[LAK on r2SCAN geometries] amorphous InGaZnO_x (In/Ga/Zn molar ratio 1/4/1), O atom (bonded to 1 In and 2 Ga; 3.40 Å from the defect) at an O vacancy holding one H (charge +1; as H on metal; the missing O was bonded to 2 Ga and 1 Zn; nearest metals Zn at 1.6 Å, Ga at 1.7 Å, Ga at 3.1 Å, Ga at 3.1 Å and Ga at 3.3 Å) (remark: such values missed their lab check; a learned potential made the glass): nuclear quadrupole coupling constant C_Q of ¹⁷O = 3.34 MHz